Computed values

At the r2SCAN+rVV10 level, Sb3Te7 in No. 164 shows a heat of formation of -0.08 eV per atom. According to r²SCAN, a (2 1 0)-oriented surface of Cu3O4 in No. 225 has an electron work function of 6.75 eV. In experiments on CrN (Fm-3m), the formation enthalpy is -121 kJ/mol (298 K). At the r²SCAN level, CrN in Pm-3m shows a heat of formation of -0.21 eV per atom. According to r2SCAN with spin-orbit coupling, self-consistent, FeNi3 in I4/mmm has a self-consistent r2SCAN magnetocrystalline anisotropy constant K of -0.47 MJ/m³ and a magnetocrystalline anisotropy energy (MAE) per magnetic atom from self-consistent r²SCAN calculations of -0.032 meV. According to HSE06, RuBiO4 in No. 13 has a theoretical minimum vertical gap between the valence and conduction bands of 1.48 eV. At the r²SCAN level, ZnPdScF7 in P21212 shows a mean atomic volume of 13.0 Å³/atom. According to PBEsol, Mn4NbZr in No. 216 has a calculated density of 8.39 g/cm³, an energy relative to competing phases of 21 meV atom⁻¹ and a Fermi-level density of states of 1.16 per eV per atom. At the r2SCAN+rVV10 level, SnPbSe2 in No. 166 shows a calculated density of 7.20 g/cm³, an energy relative to competing phases of 26 meV atom⁻¹ and an E_coh of 3.54 eV per atom.